formula  case  theory  remark  result
amorphous indium gallium oxide with an atomic In:Ga ratio of 2:1  O atom (bonded to 2 In and 1 Ga at 1.86 to 2.12 Å) (the higher in coupling of 2 such), defect-free, quenched sample 2  r2SCAN with semicore states  such values missed their lab check; a learned potential made the glass  NQCC C_Q for ¹⁷O 5.27 MHz
amorphous InGaZnO4 of low density (5.53 g/cm³)  O atom (bonded to 1 In, 1 Ga and 1 Zn at 1.83 to 2.07 Å), defect-free, quenched sample 8  HSE06 on r2SCAN geometries  such values missed their lab check; a learned potential made the glass  NQCC C_Q for ¹⁷O 5.26 MHz
amorphous indium zinc oxide with an atomic In:Zn ratio of 2:1  O atom (bonded to 3 In and 1 Zn; 2.47 Å from the defect) at interstitial H (charge -1; as H on metal; nearest metals Zn at 1.7 Å, In at 2.0 Å, Zn at 2.7 Å, In at 2.8 Å and In at 3.2 Å)  HSE06 on r2SCAN geometries  such values missed their lab check; a learned potential made the glass; usually not the lowest form at this charge  NQCC C_Q for ¹⁷O 2.97 MHz
In-Ga-Zn oxide (amorphous, 10:1:1 metal atomic ratio)  O atom (bonded to 2 In and 1 Ga; 2.76 Å from the defect) at an O vacancy holding one H (charge +1; as H on metal; the missing O was bonded to 3 In and 1 Zn; nearest metals In at 2.1 Å, In at 2.2 Å, Zn at 2.4 Å, In at 2.8 Å and In at 3.4 Å)  HSE06 on r2SCAN geometries  such values missed their lab check; a learned potential made the glass  NQCC C_Q for ¹⁷O 4.51 MHz
In-Ga-Zn oxide (amorphous, 1:1:2 metal atomic ratio)  O atom (bonded to 2 In, 1 Ga and 1 Zn; 2.63 Å from the defect) at an O vacancy (charge +2; the missing O was bonded to 1 In, 1 Ga and 2 Zn; nearest metals Zn at 1.7 Å, In at 2.3 Å, Ga at 2.5 Å, Zn at 3.1 Å and Zn at 3.3 Å)  HSE06 on r2SCAN geometries  such values missed their lab check; a learned potential made the glass; includes a lasting rearrangement of the glass  NQCC C_Q for ¹⁷O 4.40 MHz
In-Ga-Zn oxide (amorphous, 4:2:3 metal atomic ratio)  O atom (bonded to 2 In and 2 Zn at 1.97 to 2.17 Å), defect-free, quenched sample 2  DFT (r2SCAN)  such values missed their lab check; a learned potential made the glass; the sign means little, as η is near 1  NQCC C_Q for ¹⁷O 2.09 MHz; EFG asymmetry parameter η 0.91
In-Ga-Zn oxide (amorphous, 2:1:3 metal atomic ratio)  O atom (bonded to 2 In and 2 Zn; 3.02 Å from the defect) at an O vacancy holding one H (charge +1; as H on metal; the missing O was bonded to 2 In and 2 Zn; nearest metals In at 1.9 Å, Zn at 1.9 Å, In at 2.4 Å, Zn at 2.4 Å and Zn at 3.7 Å)  DFT (r2SCAN)  such values missed their lab check; a learned potential made the glass  NQCC C_Q for ¹⁷O -2.46 MHz; EFG asymmetry parameter η 0.71
In-Ga-Zn oxide (amorphous, 3:1:2 metal atomic ratio)  O atom (bonded to 2 In and 2 Zn; 3.45 Å from the defect) at an O vacancy (charge 0; the missing O was bonded to 1 In, 1 Ga and 2 Zn; nearest metals Ga at 1.7 Å, Zn at 1.8 Å, Zn at 1.9 Å, In at 2.6 Å and Ga at 3.3 Å)  HSE06 on r2SCAN geometries  such values missed their lab check; a learned potential made the glass  NQCC C_Q for ¹⁷O 1.58 MHz
amorphous In-Ga-Zn oxide (In:Ga:Zn = 1:3:2)  O atom (bonded to 1 Ga and 2 Zn; 2.63 Å from the defect) at an O vacancy holding one H (charge -1; as H on metal; the missing O was bonded to 3 Ga; nearest metals Ga at 1.6 Å, Ga at 1.8 Å, Ga at 2.1 Å, Ga at 3.4 Å and Ga at 3.6 Å)  DFT (r2SCAN)  such values missed their lab check; a learned potential made the glass; metals trap two of the electrons, and in HSE06 such forms are almost never as stable as charge +1  NQCC C_Q for ¹⁷O 5.61 MHz; EFG asymmetry parameter η 0.46
In-Ga-Zn oxide (amorphous, 5:1:3 metal atomic ratio)  O atom (bonded to 2 In, 1 Ga and 1 Zn; 3.99 Å from the defect) at an O vacancy holding one H (charge +1; as H on metal; the missing O was bonded to 3 In and 1 Zn; nearest metals Zn at 1.8 Å, In at 2.2 Å, In at 2.3 Å, In at 2.5 Å and In at 3.6 Å)  HSE06 on r2SCAN geometries  such values missed their lab check; a learned potential made the glass  NQCC C_Q for ¹⁷O 2.00 MHz
amorphous In-Ga-Zn oxide (In:Ga:Zn = 1:1:4)  O atom (bonded to 1 Ga and 3 Zn; 2.72 Å from the defect) at an O vacancy holding one H (charge -1; as H on metal; the missing O was bonded to 1 In, 1 Ga and 2 Zn; nearest metals Zn at 1.6 Å, In at 1.6 Å, Zn at 2.1 Å, Zn at 2.4 Å and Ga at 2.9 Å)  HSE06 on r2SCAN geometries  such values missed their lab check; a learned potential made the glass; it may ionize in a larger cell; metals trap two of the electrons, and in HSE06 such forms are almost never as stable as charge +1  NQCC C_Q for ¹⁷O -2.70 MHz
amorphous indium zinc oxide with an atomic In:Zn ratio of 1:1  O atom (bonded to 1 In and 2 Zn; 2.26 Å from the defect) at an O vacancy holding two H (charge +2; as one H on metal and a hydroxyl; the missing O was bonded to 4 In; nearest metals In at 1.9 Å, In at 2.2 Å, In at 2.3 Å, In at 2.3 Å and Zn at 3.5 Å)  HSE06 on r2SCAN geometries  such values missed their lab check; a learned potential made the glass  NQCC C_Q for ¹⁷O 4.06 MHz
amorphous In-Ga-Zn oxide (In:Ga:Zn = 1:3:6)  O atom (bonded to 1 Ga and 3 Zn; 3.03 Å from the defect) at interstitial H (charge -1; as a hydroxyl; nearest metals Zn at 2.4 Å, Zn at 2.4 Å, In at 2.6 Å, Zn at 2.7 Å and Zn at 2.7 Å)  DFT (r2SCAN)  such values missed their lab check; a learned potential made the glass; metals trap two of the electrons, and in HSE06 such forms are almost never as stable as charge +1  NQCC C_Q for ¹⁷O 2.62 MHz; EFG asymmetry parameter η 0.25
amorphous In2O3  O atom (bonded to 4 In; 3.40 Å from the defect) at an O vacancy (charge 0; the missing O was bonded to 3 In; nearest metals In at 1.8 Å, In at 1.8 Å, In at 2.5 Å, In at 3.4 Å and In at 3.7 Å)  HSE06 on r2SCAN geometries  such values missed their lab check; a learned potential made the glass  NQCC C_Q for ¹⁷O 3.48 MHz
In-Ga-Zn oxide (amorphous, 2:2:1 metal atomic ratio)  O atom (bonded to 1 In and 2 Ga; 3.37 Å from the defect) at interstitial H (charge +1; as a hydroxyl; nearest metals Zn at 2.4 Å, In at 2.6 Å, In at 2.7 Å, Zn at 2.8 Å and Ga at 2.9 Å)  LAK on r2SCAN geometries  such values missed their lab check; a learned potential made the glass  NQCC C_Q for ¹⁷O 5.24 MHz
In-Ga-Zn oxide (amorphous, 3:1:1 metal atomic ratio)  O atom (bonded to 3 In; 3.47 Å from the defect) at an O vacancy holding one H (charge +1; as H on metal; the missing O was bonded to 3 In and 1 Ga; nearest metals Ga at 2.0 Å, In at 2.3 Å, In at 2.4 Å, In at 2.5 Å and In at 2.9 Å)  LAK on r2SCAN geometries  such values missed their lab check; a learned potential made the glass  NQCC C_Q for ¹⁷O 4.57 MHz